Calculated properties

When cubic SiC (3C, F-43m) doped with 7.6×10²⁰ cm⁻³ Zn (1.56% of the C sites) (periodically repeated neutral dopants, lattice constants fixed at the undoped r2SCAN values, no SOC) is calculated with TASK on r²SCAN geometries (remark: not checked against measurements), the computed average energy above E_V of the second-lowest majority-spin defect band in the gap is 1.46 eV, the computed E_min − E_VBM of the second-lowest majority-spin impurity band in the gap is 1.30 eV, the computed upper band edge of the second-lowest majority-spin defect band in the gap, relative to the valence band top is 1.63 eV, the filling of the second-lowest spin-majority impurity band within the gap is 100 %, the fraction of the second-lowest majority-spin impurity band in the gap localized on Zn is 28 % and the projected weight on the zinc dopant's neighbours of the second-lowest majority-spin impurity band in the band gap is 27 %.